DFT results

- calcium yttrium telluride (CaY2Te3) (P-3m1), neutral native Y interstitial, 24-atom cell: r²SCAN maximum host-atom displacement 2.563 Å